First-principles data

r²SCAN + Boltzmann transport with a constant mean free path predicts that hexagonal YPdAl (P-62m) (r2SCAN structure) (remark: this method missed its lab check; may not be converged; the bands' parts of the mean Hall coefficient nearly cancel, so unequal scattering could change even its sign; so anisotropic that a polycrystal's value can lie far from the mean) has an apparent carrier concentration from the magnitude of the mean Hall coefficient at 295 K of 12.2 ×10²² cm⁻³ and a Hall mobility per nanometre of carrier mean free path (T = 295 K) of 0.391 cm²/Vs.
r²SCAN + Boltzmann transport with a constant mean free path gives α-moly disilicide (I4/mmm) (r²SCAN geometry) (remark: this method missed its lab check; the bands' parts of the mean Hall coefficient nearly cancel, so unequal scattering could change even its sign) an apparent carrier concentration from the magnitude of the mean Hall coefficient at 295 K of 1.18 ×10²² cm⁻³ and a Hall mobility per nanometre of carrier mean free path (T = 295 K) of 0.902 cm²/Vs.
r²SCAN+SOC + Boltzmann transport with a constant mean free path gives HfV2H4 (I41/a) (r2SCAN structure) (remark: the same calculation in r2SCAN missed its lab check) an apparent carrier concentration from the magnitude of the mean Hall coefficient at 295 K of 14.0 ×10²² cm⁻³ and a Hall mobility per nanometre of carrier mean free path (T = 295 K) of 0.306 cm²/Vs.
r²SCAN+SOC + Boltzmann transport with a constant mean free path predicts that cubic Laves phase Be2Ta (r²SCAN geometry) (remark: the same calculation in r2SCAN missed its lab check; the mean Hall coefficient's sign depends on the scattering that is assumed) has an apparent carrier concentration from the magnitude of the mean Hall coefficient at 295 K of 5.49 ×10²² cm⁻³ and a Hall mobility per nanometre of carrier mean free path (T = 295 K) of 0.694 cm²/Vs.
r²SCAN+SOC + Boltzmann transport with a constant mean free path predicts that pyrite-type copper diselenide (r²SCAN geometry) (remark: the same calculation in r2SCAN missed its lab check) has an apparent carrier concentration from the magnitude of the mean Hall coefficient at 295 K of 3.03 ×10²² cm⁻³ and a Hall mobility per nanometre of carrier mean free path (T = 295 K) of 1.33 cm²/Vs.
LAK + Boltzmann transport with a constant mean free path predicts that Ir2LaSi2 (P4/nmm) (r²SCAN geometry) (remark: the same calculation in r2SCAN missed its lab check; so anisotropic that a polycrystal's value can lie far from the mean) has an apparent carrier concentration from the magnitude of the mean Hall coefficient at 295 K of 2.39 ×10²² cm⁻³ and a Hall mobility per nanometre of carrier mean free path (T = 295 K) of 1.73 cm²/Vs.
HSE06 + Boltzmann transport with a constant mean free path gives cementite-type Pd3P (r2SCAN-relaxed structure, c < a < b) (remark: the same calculation in r2SCAN missed its lab check) an apparent carrier concentration from the magnitude of the mean Hall coefficient at 295 K of 10.6 ×10²² cm⁻³ and a Hall mobility per nanometre of carrier mean free path (T = 295 K) of 0.335 cm²/Vs.
r²SCAN + Boltzmann transport with a constant mean free path predicts that pyrite copper disulphide (r²SCAN geometry) (remark: this method missed its lab check) has an apparent carrier concentration from the magnitude of the mean Hall coefficient at 295 K of 3.19 ×10²² cm⁻³ and a Hall mobility per nanometre of carrier mean free path (T = 295 K) of 1.51 cm²/Vs.